Calculated properties

We ran GGA-PBEsol on AgLiSb$_{2}$F$_{12}$ [R$\bar{3}$m] (at 5 GPa) and found that its volume is 15 Å³ per atom.
We ran HSE on a 2D form of GaCl$_{3}$ and found that its valence band maximum below the vacuum level is 9.0 eV.
We ran LDA on orthorhombic GeS [Pnma] (+3.6% biaxial strain in the (100) plane) and found that its electron effective mass is 0.27 m_0.
When Hf2Li [I4/mmm] (on the lattice of Hf2Ag) is calculated with GGA-PBEsol, the calculated energy gap is 0.0 eV.
When Ga5AlN6 [R3] is calculated with r²SCAN, the formation energy is -0.8 eV/atom.
When Ti$_{5}$AlI$_{2}$ [I4/mmm] (-1% uniaxial strain along [001]) is calculated with PBE+D3(BJ), the unit cell dimension a is 3.918 angstrom, the c-axis length is 21.79 angstrom, the density ρ is 5.163 g/cm³, the average nearest-neighbor distance is 2.795 angstrom, the minimum first-shell coordination distance d$_{min}$ of I is 2.867 angstrom and the maximum first-shell bond length around iodine is 2.867 angstrom.
When Sc$_{5}$In$_{3}$N$_{8}$ [Pmm2] (+2.4% uniaxial strain along [010], other dimensions held) is calculated with GGA-PBE (remark: doubtful), the m$_{h}$* (harmonic average over directions) is 0.613 m_0.
When GeHf$_{2}$O$_{6}$ [C222] is calculated with GGA-PBE, the unit cell dimension a is 6.074 angstrom, the unit-cell edge length b is 10.19 angstrom, the c-axis length is 6.570 angstrom, the density ρ is 4.292 g/cm³ and the average nearest-neighbor distance is 1.852 angstrom.